First-principles data

When In4TeSe2S [Pm, No. 6] is calculated with PBE+D3(BJ), the mean atomic volume is 30.3 Å^3/atom. When the (11-20) NiPtTe2 surface [R3m, No. 160] (slab thickness = 3.9 Å) is calculated with LDA, the ionization energy is 5.19 eV.